r²SCAN run on Sc4CoGe8 (Pmm2) finished: states at the Fermi level = 0.41 per eV per atom
r²SCAN+U run on manganese(II) arsenate (P21/c) finished: electron density of states mass = 0.29 m_e, effective density of conduction states at 300 K = 4e+18 per cm³, distance to the next conduction band of its spin = 1.21 eV, distance to the conduction bottom of the other spin = 0.04 eV, hole mass = 2.6 m_e, hole density of states mass = 4.0 m_e
r²SCAN run on Mn5Si2 (P41212) finished: plasma frequency = 0.89 eV, rms Fermi velocity = 0.79 ×10⁵ m/s, resistivity times mean free path = 54.6 ×10⁻¹⁶ Ω m², lowest plasma frequency = 0.74 eV, highest plasma frequency = 1.13 eV, resistivity times mean free path along best axis = 36.1 ×10⁻¹⁶ Ω m²
r²SCAN run on Fe3Al2Si (P63/mmc) finished: wavelength (dip in reflectance) = 610 nm, reflectance (dip in reflectance) = 50 %
r²SCAN+rVV10 run on LiTl5Br6 (C2/m) finished: energy of formation = -1.0 eV per atom
r²SCAN run on ordered Ba0.25Ca0.75Al2 (P3m1) finished: plasma frequency = 4.16 eV, rms Fermi velocity = 5.70 ×10⁵ m/s, resistivity times mean free path = 17.2 ×10⁻¹⁶ Ω m², lowest plasma frequency = 3.46 eV, highest plasma frequency = 4.47 eV, resistivity times mean free path along best axis = 15.2 ×10⁻¹⁶ Ω m²
r²SCAN run on KNaNdNbO5 (P4/nmm) finished: field gradient Vzz (K) = 1.84 ×10²¹ V/m², field gradient's asymmetry (K) = 0.00, quadrupole coupling size (K) = 2.68 MHz, highest NQR line (K) = 1.34 MHz, field gradient Vzz (Na) = 0.71 ×10²¹ V/m², field gradient's asymmetry (Na) = 0.00
r²SCAN run on E-phase TiNiSi finished: states at the Fermi level per eV per atom of its element (Ti 3d) = 0.22, states at the Fermi level per eV per atom of its element (Ni 3d) = 0.089, states at the Fermi level per eV per atom of its element (Si 3p) = 0.029